Calculated properties

hexagonal RhSb (P63/mmc, hexagonal) was studied in r2SCAN, where its reflectance (450 nm) equals 40 %, its reflectance (550 nm) equals 52 %, its reflectance (633 nm) equals 55 % and its reflectance (650 nm) equals 56 %.